We ran PBE+D3(BJ) on a two-dimensional structure of rhombohedral ScSbSeTe$_2$ in R3m, rhombohedral (thickness 1 layer) and found that its computed energy band gap is 1.12 eV.
We ran PBE+D3(BJ) on W2SSe3 in P2/m and found that its cell volume per atom is 19.3 Å^3/atom.
We ran HSE06@PBE on the (010) surface of Ta2O5 in Cmmm (13.0 Å film) and found that its IP is 6.83 eV.
When a two-dimensional structure of Ga$_8$Te$_3$SeS$_4$ is calculated with SevenNet-l3i5 (machine-learned potential) (remark: doubtful: the cell and its end members may not have kept one structure), the mixing energy relative to isostructural Ga$_2$SeS and Ga$_2$TeS sheets is -1.175 meV/atom.